Simulation summary

When the band of the Hf-O stretch of O bonded to Ge and Hf (mixed with the skeletal bend at Ge bonded to four O; one mode per cell) at the reacting site after the step Ge-O-H* + Hf(NMe2)4 → Ge-O-Hf(NMe2)3* + HNMe2 (earlier: GeCl4 binds at O-H and loses Cl as HCl, then H2O replaces the grafted group's Cl with OH, releasing HCl (three times)) on (101) surface of α-cristobalite SiO<sub>2</sub> with 4.9 Q³ silanols/nm² (in-plane cell area of 1.6 nm²) is calculated with r2SCAN+rVV10 (remark: the product may have lower forms; less sure, as it couples to atoms that were held), the weight of the assigned motion in the band is 49 %.